First-principles data

RhCl(PF3)2(a) → RhCl(PF3)(a) + PF3(a) on oxygen-precovered rhodium (211) at 7.9 O nm⁻², slab cell with a surface area of 1.78 nm² by rev-vdW-DF2 (remark: the barrier may be far too high, as the path may not begin at the reactant's lowest pose; the layer rearranges into a higher form than its reference, and a lower one may exist) → Rh-P distance in the transition state (breaking bond) 2.34 Å, magnitude of the transition state's imaginary frequency (rigid slab) 15 cm-1, net Bader charge on the adsorbate in the transition state -0.12 e, zero-point correction to the forward barrier 0.00 eV